Calculated properties

Calculations on AgC2N3 (space group Pnma) with HSE06 yield a calculated minimum vertical band gap of 5.047 eV.
With HSE06, we obtain for Ag2BeSe4Sn (space group I-42m) (-1% biaxial strain parallel to (001)) a calculated minimum vertical band gap of 0.762 eV.
Calculations on Al5Pt (space group P-3m1) (lattice parameters set to NiAl5 values) with PBEsol yield an electronic density of states near the Fermi level (within about 0.2 eV) of 0.355 states/eV per atom, a G_Hill of 48.83 GPa, a Young's modulus (Voigt–Reuss–Hill average) of 131.1 GPa, an elastic modulus C11 of 209.9 GPa, an elastic modulus C12 of 113.4 GPa and an elastic modulus C13 of 90.31 GPa.
Calculations on BiS3Sb3 (space group R-3m) (-2% biaxial strain parallel to (0001)) with rVV10 yield a calculated E_gap of 0.0 eV.